Simulation summary

Task: estimate the PBE result for the (010) surface of orthorhombic ZnSiN2 (Pna21) (9.5 Å film).
Answer: mean NN distance 1.788 Å, vertical distance between the film's topmost and bottommost nuclei 8.342 Å and minimum distance between any two atoms 1.657 Å

Task: estimate the PBEsol result for a PtRu<sub>2</sub>(110) slab (C2/m) (t<sub>film</sub> = 10.4 Å).
Answer: mean NN distance 2.557 Å, vertical distance between the film's topmost and bottommost nuclei 9.342 Å and minimum distance between any two atoms 2.454 Å

Q: What does PBEsol give for a RuSn<sub>2</sub>(101) slab (I4/mcm) (t<sub>film</sub> = 10.6 Å)?
A: The mean NN distance is 2.702 Å, the vertical distance between the film's topmost and bottommost nuclei is 9.139 Å and the minimum distance between any two atoms is 2.640 Å.

Task: estimate the r2SCAN result for an orthorhombic cobalt monophosphide(100) slab (t<sub>film</sub> = 5.0 Å).
Answer: mean NN distance 2.163 Å, vertical distance between the film's topmost and bottommost nuclei 4.315 Å and minimum distance between any two atoms 2.154 Å

Q: What does PBEsol give for an AlGaInN<sub>3</sub>(11-20) slab (P3m1) (t<sub>film</sub> = 8.1 Å)?
A: The mean NN distance is 1.911 Å, the vertical distance between the film's topmost and bottommost nuclei is 7.068 Å and the minimum distance between any two atoms is 1.808 Å.

Q: What does PBE give for a Pd<sub>5</sub>Ti<sub>3</sub>(110) slab (P4/mmm) (t<sub>film</sub> = 11.7 Å)?
A: The mean NN distance is 2.624 Å, the vertical distance between the film's topmost and bottommost nuclei is 9.259 Å and the minimum distance between any two atoms is 2.578 Å.

Q: What does PBE give for a Co<sub>5</sub>Ru(001) slab (P2/m) (t<sub>film</sub> = 6.2 Å)?
A: The mean NN distance is 2.503 Å, the vertical distance between the film's topmost and bottommost nuclei is 4.169 Å and the minimum distance between any two atoms is 2.497 Å.

Q: What does PBEsol give for a MoTe<sub>8</sub>Zr(100) slab (P422) (t<sub>film</sub> = 6.5 Å)?
A: The mean NN distance is 2.813 Å, the vertical distance between the film's topmost and bottommost nuclei is 4.343 Å and the minimum distance between any two atoms is 2.785 Å.

Task: estimate the PBE result for Cd<sub>2</sub>S<sub>3</sub>Sn (P2<sub>1</sub>/m) (remark: doubtful).
Answer: mean NN distance 2.754 Å

Q: What does PBE give for a layered hexagonal aluminum nitride(11-20) slab (t<sub>film</sub> = 9.9 Å)?
A: The mean NN distance is 1.894 Å, the vertical distance between the film's topmost and bottommost nuclei is 8.359 Å and the minimum distance between any two atoms is 1.873 Å.

Task: estimate the PBEsol result for the (100) surface of Ga4AlBi5 (Imm2) (6.7 Å film).
Answer: mean NN distance 2.739 Å, vertical distance between the film's topmost and bottommost nuclei 5.044 Å and minimum distance between any two atoms 2.733 Å

Q: What does PBE give for barium zirconate (Imma) (remark: doubtful)?
A: The mean NN distance is 2.263 Å and the average distance from Ba to its 8 nearest neighbors is 2.945 Å.